Task: estimate the PBEsol result for tetragonal Mo<sub>5</sub>Ta<sub>3</sub> in No. 107.
Answer: lowest optical phonon frequency at Γ (imaginary shown as negative) 131.5 cm⁻¹